{"formula": "Mo4ZnAlC2", "sg": "P-6m2, No. 187", "xc": "r²SCAN", "imaginary part of the dielectric constant due to interband transitions at 0.5 eV": 30, "imaginary part of the dielectric constant due to interband transitions at 0.75 eV": 31, "imaginary part of the dielectric constant due to interband transitions at 1 eV": 23, "imaginary part of the dielectric constant due to interband transitions at 1.25 eV": 28, "imaginary part of the dielectric constant due to interband transitions at 1.5 eV": 30, "imaginary part of the dielectric constant due to interband transitions at 2 eV": 16}
{"formula": "ZrCoIn", "sg": "P-62m, No. 189", "xc": "r²SCAN", "imaginary part of the dielectric constant due to interband transitions at 3 eV": 19, "imaginary part of the dielectric constant due to interband transitions at 5 eV": 9.2}
{"formula": "Sc4Cu3Ag", "sg": "Pmmm", "xc": "r²SCAN", "imaginary part of the dielectric constant due to interband transitions at 0.5 eV": 79, "imaginary part of the dielectric constant due to interband transitions at 0.75 eV": 25, "imaginary part of the dielectric constant due to interband transitions at 1 eV": 9.6, "imaginary part of the dielectric constant due to interband transitions at 1.25 eV": 7.3, "imaginary part of the dielectric constant due to interband transitions at 1.5 eV": 6.4, "imaginary part of the dielectric constant due to interband transitions at 2 eV": 6.5}
{"formula": "Ca2Mg3Au2Al", "sg": "Cm, No. 8", "xc": "r²SCAN", "imaginary part of the dielectric constant due to interband transitions at 0.5 eV": 90, "imaginary part of the dielectric constant due to interband transitions at 0.75 eV": 54, "imaginary part of the dielectric constant due to interband transitions at 1 eV": 36, "imaginary part of the dielectric constant due to interband transitions at 1.25 eV": 21, "imaginary part of the dielectric constant due to interband transitions at 1.5 eV": 16, "imaginary part of the dielectric constant due to interband transitions at 2 eV": 13}
{"formula": "Mg5TiRh6", "sg": "Cmmm, No. 65", "xc": "r²SCAN", "imaginary part of the dielectric constant due to interband transitions at 3 eV": 13, "imaginary part of the dielectric constant due to interband transitions at 5 eV": 6.9}
{"formula": "YPdZnIn", "sg": "F-43m, No. 216", "xc": "r²SCAN", "imaginary part of the dielectric constant due to interband transitions at 0.5 eV": 17, "imaginary part of the dielectric constant due to interband transitions at 0.75 eV": 17, "imaginary part of the dielectric constant due to interband transitions at 1 eV": 30, "imaginary part of the dielectric constant due to interband transitions at 1.25 eV": 34, "imaginary part of the dielectric constant due to interband transitions at 1.5 eV": 38, "imaginary part of the dielectric constant due to interband transitions at 2 eV": 14}
{"formula": "Sr2RhAg", "sg": "P4/mmm", "xc": "r²SCAN", "imaginary part of the dielectric constant due to interband transitions at 0.5 eV": 49, "imaginary part of the dielectric constant due to interband transitions at 0.75 eV": 34, "imaginary part of the dielectric constant due to interband transitions at 1 eV": 31, "imaginary part of the dielectric constant due to interband transitions at 1.25 eV": 31, "imaginary part of the dielectric constant due to interband transitions at 1.5 eV": 22, "imaginary part of the dielectric constant due to interband transitions at 2 eV": 15}
{"formula": "Ba2Zn5Si", "sg": "Cmcm, No. 63", "xc": "r²SCAN", "imaginary part of the dielectric constant due to interband transitions at 3 eV": 12, "imaginary part of the dielectric constant due to interband transitions at 5 eV": 5.1}
{"formula": "YNi2Ge2", "sg": "P4/nmm, No. 129", "xc": "r²SCAN", "imaginary part of the dielectric constant due to interband transitions at 0.5 eV": 61, "imaginary part of the dielectric constant due to interband transitions at 0.75 eV": 36, "imaginary part of the dielectric constant due to interband transitions at 1 eV": 26, "imaginary part of the dielectric constant due to interband transitions at 1.25 eV": 20, "imaginary part of the dielectric constant due to interband transitions at 1.5 eV": 16, "imaginary part of the dielectric constant due to interband transitions at 2 eV": 10}
{"formula": "GdNi2Ga3", "sg": "P6/mmm, No. 191", "xc": "r²SCAN", "imaginary part of the dielectric constant due to interband transitions at 3 eV": 13, "imaginary part of the dielectric constant due to interband transitions at 5 eV": 9.6}
{"formula": "BaZnGa", "sg": "P-1, No. 2", "xc": "r²SCAN", "imaginary part of the dielectric constant due to interband transitions at 3 eV": 15, "imaginary part of the dielectric constant due to interband transitions at 5 eV": 4.5}
{"formula": "LaScPd2Zn2", "sg": "P-3m1, No. 164", "xc": "r²SCAN", "imaginary part of the dielectric constant due to interband transitions at 3 eV": 12, "imaginary part of the dielectric constant due to interband transitions at 5 eV": 5.1}
{"formula": "Sr2Sn3", "sg": "Immm, No. 71", "xc": "r²SCAN", "imaginary part of the dielectric constant due to interband transitions at 3 eV": 11, "imaginary part of the dielectric constant due to interband transitions at 5 eV": 5.0}
{"formula": "PaCuPO", "sg": "P4/nmm, No. 129", "xc": "r²SCAN", "imaginary part of the dielectric constant due to interband transitions at 0.5 eV": 32, "imaginary part of the dielectric constant due to interband transitions at 0.75 eV": 18, "imaginary part of the dielectric constant due to interband transitions at 1 eV": 11, "imaginary part of the dielectric constant due to interband transitions at 1.25 eV": 8.2, "imaginary part of the dielectric constant due to interband transitions at 1.5 eV": 10, "imaginary part of the dielectric constant due to interband transitions at 2 eV": 15}
{"formula": "Mg3RhPd", "sg": "Cmcm, No. 63", "xc": "r²SCAN", "imaginary part of the dielectric constant due to interband transitions at 3 eV": 8.9, "imaginary part of the dielectric constant due to interband transitions at 5 eV": 4.6}
{"formula": "V2CoRh", "sg": "P4/mmm", "xc": "r²SCAN", "imaginary part of the dielectric constant due to interband transitions at 0.5 eV": 54, "imaginary part of the dielectric constant due to interband transitions at 0.75 eV": 32, "imaginary part of the dielectric constant due to interband transitions at 1 eV": 33, "imaginary part of the dielectric constant due to interband transitions at 1.25 eV": 46, "imaginary part of the dielectric constant due to interband transitions at 1.5 eV": 45, "imaginary part of the dielectric constant due to interband transitions at 2 eV": 39}